Calculations on tetragonal ordered In0.75Ga0.25Se (space group #97) with AM05 (remark: doubtful: it includes the strain energy of another functional's geometry) yield an alloy formation enthalpy from the I4/mcm parent compounds InSe and GaSe of 36.26 meV per atom.